Calculated properties

gaseous Ru(allyl)Br(CO)2 (name: (allyl)bromodicarbonylruthenium) was studied in binary-encounter-Bethe (BEB) theory on G0W0 levels//ωB97X-D3(BJ) (remark: not checked against measurements), where its electron-impact ionization rate coefficient (Maxwellian electrons, kT = 2 eV) equals 1e-15 m³/s, its electron-impact ionization rate coefficient (Maxwellian electrons, kT = 3 eV) equals 6.8e-15 m³/s, its electron-impact ionization rate coefficient (Maxwellian electrons, kT = 5 eV) equals 3.8e-14 m³/s and its electron-impact ionization rate coefficient (Maxwellian electrons, kT = 10 eV) equals 1.8e-13 m³/s.
A complex of interstitial hydrogen and an yttrium atom occupying a hafnium lattice site in hafnium oxide [Pca21, #29] (charge +1, spin 1/2, about C1 symmetry, nucleus: Hf with 7 O at 2.03 to 2.31 Å, 4.53 Å from the atom with the most spin) was studied in HSE06 hybrid DFT (remark: the electron may be partly the host's own; the isotropic part lacks core polarization), where its isotropic ¹⁷⁷Hf hyperfine coupling a equals 1.93 MHz and its axial ¹⁷⁷Hf hyperfine coupling b (A∥ = a + 2b) equals 2.31 MHz.
The mean spectrum of 48 random O atoms in amorphous In-Ga-Zn-O (In:Ga:Zn = 5:1:3) (pristine, broadened by 1 eV, energies aligned to the experimental peak of ZnO) was studied in LAK with a full core hole on r2SCAN geometries (remark: not checked against measurements; a learned potential made the glass), where its peak cross-section of the O K-edge absorption (1st of 2 peaks) equals 0.88 Mb and its peak cross-section of the O K-edge absorption (2nd of 2 peaks) equals 0.72 Mb.
Within r2SCAN meta-GGA, heavily doped AlAs (F-43m) with 1.56% substitution of Al by Si ([Si] = 3.4×10²⁰ cm⁻³) (periodic charge-neutral doping, pristine r2SCAN lattice constants, SOC not included) (remark: not checked against measurements) is found to have a Fermi level above the conduction band edge of 0.198 eV.
Within PBEsol ΔSCF on r2SCAN+rVV10 geometries, an I atom (in I3Ti; bonded to Ti; accepting an H bond from O; one of 3 alike) of the adsorbed product of the step O-H* + TiI4 → O-TiI3* + HI on (001)-oriented anatase TiO2 after surface hydroxylation (4.7 × 10¹⁴ terminal OH groups/cm²) (θ = 0.78 nm⁻²) (remark: its lab check passed, but had no case like this; the real surface's full reconstruction is left out; the product may have lower forms) is found to have a core-level I 3d5/2 binding energy (from the vacuum level of the adsorbate-free surface, calibrated to one measured line) of 624.42 eV.
An O atom (bonded to 3 In and 1 Zn; 3.82 Å from the defect) at an O vacancy (charge 0; the missing O was bonded to 3 In and 1 Zn; nearest metals In at 1.7 Å, Zn at 1.8 Å, In at 2.1 Å, In at 2.6 Å and Zn at 3.5 Å) in amorphous In-Ga-Zn-O (In:Ga:Zn = 2:1:2) was studied in r2SCAN meta-GGA (remark: such values missed their lab check; a learned potential made the glass), where its quadrupole coupling C_Q of ¹⁷O equals 2.11 MHz and its field-gradient asymmetry η equals 0.59.
An O atom (bonded to 2 In, 1 Ga and 1 Zn; 3.22 Å from the defect) at interstitial H (charge -1; as H on metal; nearest metals In at 1.8 Å, In at 2.2 Å, Zn at 2.8 Å, In at 3.2 Å and Ga at 3.4 Å) in amorphous In-Ga-Zn oxide (In:Ga:Zn = 3:2:1) was studied in r2SCAN meta-GGA (remark: such values missed their lab check; a learned potential made the glass; usually not the lowest form at this charge), where its quadrupole coupling C_Q of ¹⁷O equals -2.51 MHz and its field-gradient asymmetry η equals 0.51.
subsurface interstitial F under the N-terminated ε-TaN(10-11) surface (the most weakly bound atom of an adsorbed layer of 4.8 F atoms/nm² (4 per cell), with the others left on the surface, most stable site 2.15 to 4.3 Å deep) was studied in rev-vdW-DF2, where its largest displacement of a host atom (in the cell, from all its F atoms together) equals 0.20 Å and its strain energy of the host lattice (in the cell, from all its F atoms together) equals 1.63 eV.
polar orthorhombic (Pca21) Hf0.5Zr0.5O2 with Mg on 6.25% of the cation sites and compensating vacancies on 3.12% of the O sites (clamped to the polar phase's (111) plane at 0% biaxial strain, in its own lowest orientation, one quasi-random Hf15Zr15Mg2O62 cell) was studied in r2SCAN meta-GGA (remark: not checked against measurements), where its energy relative to the polar Pca21 film equals 0.0 meV per formula unit.
Within ωB97X-D3(BJ), the gas-phase ligand exchange MoOCl4 + In(CH3)3 → MoO(CH3)Cl3 + In(CH3)2Cl is found to have a transition-state entropy at 298 K and 1 bar (relative to the separated reactants, singlet path) of -199.1 J/(mol K) and a zero-point contribution to the transition-state enthalpy (relative to the separated reactants, singlet path) of 6.0 kJ/mol.
Within optB86b-vdW on r2SCAN geometries, zinc at a substitutional site in tantalum [P42/mnm, #136] (most stable of the symmetry-inequivalent sites) (remark: not checked against measurements) is found to have a solution energy (against bulk Zn) of -0.02 eV.
polar orthorhombic (Pca21) ZrO2 with Sc on 6.25% of the cation sites and Cl on 3.12% of the anion sites (stress-free, one quasi-random Zr30Sc2O62Cl2 cell, lowest unconstrained path found for polarization reversal in 32 formula units) was studied in DFT (PBEsol) (remark: not checked against measurements), where its switching barrier equals 39.1 meV per formula unit.
Within r2SCAN meta-GGA, an O atom (neighbours Ga at 1.88 Å (which has 4 O), In at 2.18 Å (5 O), In at 2.25 Å (4 O), In at 2.34 Å (5 O); 2.6 Å from the defect) at an O vacancy (charge 0; the missing O was bonded to 3 In; nearest metals In at 1.9 Å, In at 2.0 Å, In at 2.6 Å, Ga at 2.7 Å and Ga at 3.2 Å) in amorphous In-Ga-Zn-O (In:Ga:Zn = 2:1:3) (remark: not checked against measurements; a learned potential made the glass; with the core hole its sign may differ) is found to have an initial-state O 1s binding-energy shift (relative to its element's mean in the defect-free film) of 0.19 eV and an initial-state O 1s binding-energy shift (relative to the same atom without the defect) of 0.23 eV.
the reaction MoHCp(CO)3* → MoHCp(CO)2* + CO* on Mo(110) precovered with 1.7 (Cp) per nm² (in-plane cell area 1.75 nm²) was studied in optB88-vdW//rev-vdW-DF2 (remark: the same calculation in rev-vdW-DF2 missed its lab check on clean surfaces' barriers; an adsorbed state may be short-lived; it may split as it lands; an earlier saddle may be higher), where its activation barrier from the adsorbed reactant equals 0.13 eV.
Al on Ti's site next to Mg on Ti's site in tetragonal SrTiO3 [I4/mcm] (charge -1, atom: O with 1 O at 1.54 Å, 1 Al at 1.87 Å and 2 Sr at 2.45 to 2.46 Å, 1.9 Å from the defect) was studied in HSE06 ΔSCF on r2SCAN geometries (remark: such values missed their lab check), where its core-level O 1s binding-energy shift (relative to the same site in the perfect crystal) equals 2.71 eV and its core-level O 1s binding-energy shift (relative to the mean over O's sites in the perfect crystal) equals 2.72 eV.
Within rev-vdW-DF2, the reaction Ni(dmap)2* → Ni(dmap)* + dmap* on Al/Ni-terminated NiAl(110) precovered with 4.9 C2H5 per nm² (1.64 nm² cell, dmap: 1-dimethylamino-2-propoxide) (remark: this method missed its lab check on clean surfaces' barriers; the layer rearranges into a higher form than its reference, and a lower one may exist; any barrier to entering the layer is left out; the saddle is mainly another motion than the bond's breaking; DFT didn't follow the whole path) is found to have an energy of the transition state relative to the gas-phase reactant of 0.28 eV.
V on Si's site in TaSi2 [P6222] (rich limits set by the pure elements or spontaneous vacancies, ignoring other compounds) was studied in r2SCAN meta-GGA (remark: not checked against measurements), where its solution energy (Ta-rich, V from bulk V) equals 0.60 eV and its solution energy (Si-rich, V from bulk V) equals 1.29 eV.
Within B2GP-PLYP-D3(BJ)//ωB97X-D3(BJ), the gas-phase dissociative electron attachment e⁻ + La(OH)(OEt)2 → La(OH)(OEt) + OEt⁻ (remark: not checked against measurements) is found to have a thermochemical threshold energy at 0 K of 3.00 eV.
A complex of interstitial hydrogen and a boron atom occupying a carbon lattice site in 4H-silicon carbide [P63mc, #186] (at a cubic (k) C lattice site, total spin moment 1 μB in the -1 charge state and 0 μB in the -2 charge state) was studied in r2SCAN meta-GGA (remark: one charge is never the lowest (negative U); the pair isn't bound at some charges; this method missed its lab check), where its transition level above valence band (-1/-2) equals 1.93 eV and its transition level below conduction band (-1/-2) equals 0.67 eV.
Ir(CH2CHCH2)3(ads) → Ir(CH2CHCH2)2(CH2CHCH)(ads) + H(ads) on Ir(111) at a NH precoverage of 3.7 nm⁻² (in-plane cell area 1.61 nm²) was studied in harmonic transition-state theory on rev-vdW-DF2 (remark: this method missed its lab check on clean surfaces' barriers; the layer rearranges into a lower form than its reference; counts from the reactant's rearranged layer; the top may be too high, as its layer is in a higher form than the reactant's; the search may have missed a lower arrangement of the layer; the barrier may be far too high, as the top wasn't joined to the reactant; the barrier may be too low, as DFT didn't follow the whole path; no saddle, as the path falls straight to the products; may be too fast, as any rise to the separated fragments isn't counted), where its log10 of the forward rate constant in s⁻¹ (200 °C) equals 6.8, its log10 of the forward rate constant in s⁻¹ (300 °C) equals 7.8 and its log10 of the forward rate constant in s⁻¹ (400 °C) equals 8.6.
Within r2SCAN meta-GGA, an O atom (bonded to 1 In, 1 Ga and 1 Zn; 2.79 Å from the defect) at an O vacancy with one H 4.4 Å away (charge +1; as H on metal; the missing O was bonded to 2 Ga and 1 Zn; the metals nearest to the vacant site are Ga at 1.8 Å, Ga at 2.0 Å, Zn at 2.7 Å, Zn at 2.9 Å and Zn at 3.2 Å) in amorphous InGaZnO4 (cooled at 3 K/ps) (remark: such values missed their lab check; a learned potential made the glass) is found to have a quadrupole coupling C_Q of ¹⁷O of -4.68 MHz and a field-gradient asymmetry η of 0.68.
a free-standing (001) film of 6 cation layers cut from antipolar orthorhombic (Pbca) HfO2 (indexed on a 10.0 × 5.2 × 5.0 Å cell, bare, doped with 1 Ti for Hf per 52 Å² cell, dopants in the outermost cation layer) was studied in r2SCAN+rVV10 (remark: this method missed its lab check), where its segregation energy from the film's middle (negative if favorable) equals -1.098 eV per Ti.
The reaction Zr-O + H2 → Zr-H + H-O of one molecule with one Zr-O bond in amorphous Zr2Al2O7 (at one 2.23 Å bond picked for a low transition state, with the attacked Zr bonded to 7 O, and the leaving O to 3 Zr at angles of 87° and 146° to the bond, at the transition state) was studied in r2SCAN+rVV10 (remark: a learned potential made the glass; other bonds change too), where its imaginary wavenumber with the rest of the glass held still equals 514 cm-1, its distance from the attacked Zr to the leaving O equals 3.02 Å, its distance from the attacked Zr to the molecule's attacking H equals 1.99 Å, its distance from the molecule's attacking H to the transferred H equals 1.00 Å and its distance from the leaving O to the transferred H equals 1.21 Å.
A free-standing 1.17 nm thick (001) film of TaAs [I41md] (8 atomic layers, unlike faces with the top one Ta-terminated, with 8.4 H atoms/nm² adsorbed in an ordered layer on the top face, 300 K, current along the less conductive in-plane <100> axis) was studied in RPBE on rescaled r2SCAN geometries (remark: not checked against measurements), where its ballistic conductance per width (Fermi level shifted by -0.2 eV) equals 4.44 G₀/nm, its ballistic conductance per width (Fermi level shifted by -0.1 eV) equals 4.08 G₀/nm, its ballistic conductance per width (Fermi level shifted by +0.1 eV) equals 3.60 G₀/nm and its ballistic conductance per width (Fermi level shifted by +0.2 eV) equals 2.39 G₀/nm.
An O atom (bonded to 2 Ga and 1 Zn at 1.85 to 1.96 Å) in amorphous gallium-zinc oxide (2:1 Ga:Zn) (sample 4, generated by quenching, no defect introduced) was studied in r2SCAN with semicore states (remark: such values missed their lab check; a learned potential made the glass), where its quadrupole coupling C_Q of ¹⁷O equals 5.20 MHz.
the gas-phase reaction Hf(N(CH3)2)3Cp + SiH(NH2)3 → HfH(N(CH3)2)3 + Si(NH2)3(cyclo[CHCHCHCHCH]) (second reactant: a molecular model of a hydride on nitride; surface modeled: silicon nitride) was studied in r2SCAN-D4//ωB97X-D3(BJ) (remark: not checked against measurements; the saddle lies below the separated products; another of the model's groups binds in the highest saddle, which may lie too low), where its activation enthalpy at 298 K (from separated reactants, singlet path) equals 116.1 kJ/mol.
Interstitial carbon in baddeleyite (zirconia) (overall spin moment 1 μB when the defect charge is +3, 0 μB when it is +2, metastable arrangement when it is +2) was studied in HISS (remark: one charge is never the lowest (negative U); such values missed their lab check), where its emission width at 0 K (electron capture at charge +3) equals 0.66 eV.
Within HSE06 hybrid DFT, a regular Si atom (as a self-trapping site) near the interface of SiO2 on the polar faces of 4H-SiC (SiO2/4H-SiC interface #1 (Si-face, (0001)), 1.4 Å on the amorphous SiO2 side, bonded to 4 O) (remark: one site in one model) is found to have a net spin moment (charge state 0) of 0.00 μB.
A complex of interstitial hydrogen and a gallium-on-arsenic antisite in gallium arsenide (charge 0, spin 1/2, about Cs symmetry, nucleus: Ga with 4 As at 2.45 to 2.47 Å, 6.22 Å from the atom with the most spin, mean of 2 alike) was studied in HSE06 hybrid DFT (remark: the isotropic part lacks core polarization), where its principal ⁶⁹Ga hyperfine value (smallest in size) equals 25.3 MHz, its principal ⁶⁹Ga hyperfine value (middle in size) equals 25.9 MHz and its principal ⁶⁹Ga hyperfine value (largest in size) equals 42.6 MHz.
a parallel bilayer of GaSe-type AlS in AbbA BccB stacking (registry given bottom first, anions in caps) was studied in r2SCAN+rVV10, where its interlayer spacing between the facing atomic planes equals 3.265 Å, its interlayer shear mode of rigid layers equals 19.3 cm-1 and its interlayer breathing mode of rigid layers equals 38.4 cm-1.
Within PBE0-D3(BJ)//ωB97X-D3(BJ), NiCl2 + HBr → NiHBrCl2 (gas phase, oxidative addition) (remark: the same calculation in ωB97M-V missed its lab check on transition metals' reaction enthalpies; spin-contaminated; a species has a lower, rearranged form) is found to have a reaction enthalpy at 298 K of 163.3 kJ/mol.
A complex of a titanium atom occupying a magnesium lattice site and a scandium atom occupying a magnesium lattice site in magnesium oxide (charge +1, spin 1, about C2v symmetry, nucleus: O with 6 Mg at 2.08 to 2.11 Å, 4.7 Å from the atom with the most spin, mean of 2 alike) was studied in PBEsol on HSE06 geometries, where its isotropic ¹⁷O hyperfine coupling a equals -0.71 MHz, its axial ¹⁷O hyperfine coupling b (A∥ = a + 2b) equals -0.15 MHz, its quadrupole coupling eQVzz/h of ¹⁷O equals 0.19 MHz and its net spin on the atom (in its Voronoi cell) equals 0.001 electrons.